Within binary-encounter-Bethe (BEB) theory on G0W0 levels//ωB97X-D3(BJ), gaseous BaF (name: barium monofluoride) (remark: this method missed its lab check; too low, as an outer core shell is left out) is found to have a peak total electron-impact ionization cross section of 7.13 Å².

Within binary-encounter-Bethe (BEB) theory on G0W0 levels//ωB97X-D3(BJ), gaseous Mo(cod) (name: (1,5-cyclooctadiene)molybdenum) (remark: not checked against measurements) is found to have a peak total electron-impact ionization cross section of 31.8 Å² and an electron energy at the peak of the ionization cross section of 66 eV.

gaseous In(iPr)2 (name: diisopropylindium) was studied in binary-encounter-Bethe (BEB) theory on Hartree-Fock orbitals with an ωB97M-V threshold (remark: this method missed its lab check), where its peak total electron-impact ionization cross section equals 21.1 Å².

gaseous Si(NHtBu)2 (name: bis(tert-butylamido)silicon) was studied in binary-encounter-Bethe (BEB) theory on Hartree-Fock orbitals with an ωB97M-V threshold (remark: this method missed its lab check), where its peak total electron-impact ionization cross section equals 28.7 Å².

Within binary-encounter-Bethe (BEB) theory on Hartree-Fock orbitals with an ωB97M-V threshold, gaseous Si(OH)2(OMe)2 (name: dihydroxydimethoxysilane) (remark: this method missed its lab check) is found to have a peak total electron-impact ionization cross section of 13.9 Å².

Within binary-encounter-Bethe (BEB) theory on G0W0 levels//ωB97X-D3(BJ), gaseous BH(NHMe)2 (name: bis(methylamino)borane) (remark: this method missed its lab check) is found to have a peak total electron-impact ionization cross section of 13.6 Å².

Within binary-encounter-Bethe (BEB) theory on Hartree-Fock orbitals with an ωB97M-V threshold, gaseous GaMe3(SMe2) (name: (dimethyl sulfide)trimethylgallium) (remark: this method missed its lab check) is found to have a peak total electron-impact ionization cross section of 21.7 Å².

gaseous WF3(OH) (name: trifluoro(hydroxo)tungsten) was studied in binary-encounter-Bethe (BEB) theory on G0W0 levels//ωB97X-D3(BJ) (remark: not checked against measurements), where its peak total electron-impact ionization cross section equals 10.2 Å² and its electron energy at the peak of the ionization cross section equals 100 eV.

Within binary-encounter-Bethe (BEB) theory on G0W0 levels//ωB97X-D3(BJ), gaseous BMe2(NEtMe) (name: (ethylmethylamino)dimethylborane) (remark: this method missed its lab check) is found to have a peak total electron-impact ionization cross section of 19.8 Å².

Within binary-encounter-Bethe (BEB) theory on G0W0 levels//ωB97X-D3(BJ), gaseous Hf(NH3) (name: amminehafnium) (remark: not checked against measurements) is found to have a peak total electron-impact ionization cross section of 13.4 Å² and an electron energy at the peak of the ionization cross section of 44 eV.

gaseous Ni(CO)2 (name: dicarbonylnickel) was studied in binary-encounter-Bethe (BEB) theory on G0W0 levels//ωB97X-D3(BJ) (remark: not checked against measurements), where its peak total electron-impact ionization cross section equals 10.8 Å² and its electron energy at the peak of the ionization cross section equals 104 eV.

Within binary-encounter-Bethe (BEB) theory on G0W0 levels//ωB97X-D3(BJ), gaseous AsS (name: arsenic monosulfide) (remark: this method missed its lab check) is found to have a peak total electron-impact ionization cross section of 8.28 Å².

gaseous AlMe2(nPr) (name: dimethyl(propyl)aluminium) was studied in binary-encounter-Bethe (BEB) theory on Hartree-Fock orbitals with an ωB97M-V threshold (remark: this method missed its lab check), where its peak total electron-impact ionization cross section equals 17.4 Å².

gaseous ZnCl2(AsH3) (name: (arsine)dichlorozinc) was studied in binary-encounter-Bethe (BEB) theory on Hartree-Fock orbitals with an ωB97M-V threshold (remark: this method missed its lab check), where its peak total electron-impact ionization cross section equals 13.7 Å².

Within binary-encounter-Bethe (BEB) theory on Hartree-Fock orbitals with an ωB97M-V threshold, gaseous ZnMe(nBu) (name: butyl(methyl)zinc) (remark: this method missed its lab check) is found to have a peak total electron-impact ionization cross section of 16.7 Å².

gaseous B2Br4 (name: diboron tetrabromide) was studied in binary-encounter-Bethe (BEB) theory on G0W0 levels//ωB97X-D3(BJ) (remark: this method missed its lab check), where its peak total electron-impact ionization cross section equals 20.3 Å².

Within binary-encounter-Bethe (BEB) theory on G0W0 levels//ωB97X-D3(BJ), gaseous Pd(allyl)F (name: (allyl)fluoropalladium) (remark: not checked against measurements) is found to have a peak total electron-impact ionization cross section of 15.2 Å² and an electron energy at the peak of the ionization cross section of 84 eV.

gaseous RhCl(PF3) (name: chloro(trifluorophosphine)rhodium) was studied in binary-encounter-Bethe (BEB) theory on G0W0 levels//ωB97X-D3(BJ) (remark: not checked against measurements; a ground state's spin is unsure), where its peak total electron-impact ionization cross section equals 15.1 Å² and its electron energy at the peak of the ionization cross section equals 86 eV.

gaseous SeH(OtBu) (name: (tert-butoxo)hydridoselenium) was studied in binary-encounter-Bethe (BEB) theory on G0W0 levels//ωB97X-D3(BJ) (remark: this method missed its lab check), where its peak total electron-impact ionization cross section equals 18.0 Å².

Within binary-encounter-Bethe (BEB) theory on G0W0 levels//ωB97X-D3(BJ), gaseous SnHBr2 (name: dibromohydridotin) (remark: this method missed its lab check) is found to have a peak total electron-impact ionization cross section of 13.4 Å².

Within binary-encounter-Bethe (BEB) theory on G0W0 levels//ωB97X-D3(BJ), gaseous CoH(chd) (name: (1,3-cyclohexadiene)hydridocobalt) (remark: not checked against measurements) is found to have a peak total electron-impact ionization cross section of 19.6 Å² and an electron energy at the peak of the ionization cross section of 80 eV.

gaseous BH2(NMe3) (name: dihydrido(trimethylamine)boron) was studied in binary-encounter-Bethe (BEB) theory on Hartree-Fock orbitals with an ωB97M-V threshold (remark: this method missed its lab check), where its peak total electron-impact ionization cross section equals 13.6 Å².

Within binary-encounter-Bethe (BEB) theory on G0W0 levels//ωB97X-D3(BJ), gaseous Si(NMe2)(OH) (name: (dimethylamido)(hydroxo)silicon) (remark: this method missed its lab check) is found to have a peak total electron-impact ionization cross section of 13.8 Å².

Within binary-encounter-Bethe (BEB) theory on G0W0 levels//ωB97X-D3(BJ), gaseous FeF2(CO) (name: carbonyldifluoroiron) (remark: not checked against measurements) is found to have a peak total electron-impact ionization cross section of 8.84 Å² and an electron energy at the peak of the ionization cross section of 112 eV.